Calculated properties

KO3Ta (No. 221)
functional: r2SCAN
separation between the STH level and the top of the valence band: 1.26 eV
STH binding energy: 0.332 eV